Calculated properties

In experiments on Sm2Mn3Sb4S12 (C2/m), the optical gap is 1.5 eV. When monoclinic Sm₂Mn₃Sb₄S₁₂ in C2/m (using the r²SCAN-relaxed structure) is calculated with r²SCAN0 (remark: 4f levels left out), the calculated Eg (direct) is 2.83 eV.
When calcite-type GaBO3 in R-3c is calculated with r²SCAN+D3, the formation energy is -2.38 eV atom⁻¹.